Computed values

compound; space group; case; method; ionization potential (IP) [eV]
ordered Cd0.8Zn0.2S; No. 44; (100) facet, film 6.1 angstroms in thickness; r2SCAN meta-GGA; 6.13
BaCuBiTe3; No. 11; (010) facet, film 8.8 angstroms in thickness; WC; 4.28
Ag2CdP2S6; No. 15; nanosheet, 2L; r2SCAN+D3(BJ); 6.39
CsInBr3; P-1; (010) surface, 15.0 Å film; HISS; 6.72
silicon disulfide; -; slab cut parallel to the (010) plane, t ≈ 12 Å, outermost S atoms replaced with Se; HISS; 7.31
ordered In0.8Ga0.2P0.4As0.6; No. 5; (100) facet, film 9.3 angstroms in thickness; HISS; 5.00
CuAlTe2; Pm; sheet, 1 layer; TASK; 4.65
ThNAt; No. 129; nanosheet, 3L; HSE06+D3(BJ); 6.10